DFT results

Compound; Space group; System; Theory; Electronic density of states near the Fermi level (within about 0.4 eV) [states/eV per atom]; Spin polarization around the Fermi energy [%]; Total spin moment per cell [μB]; Highest spin magnetic moment among all atomic sites [μB]
Ir3Co; Pmmm; neutral Ir vacancy (next to 2 Co and 10 Ir), 32-atom cell; r2SCAN meta-GGA; 0.994; -13.39; 17.09; 1.992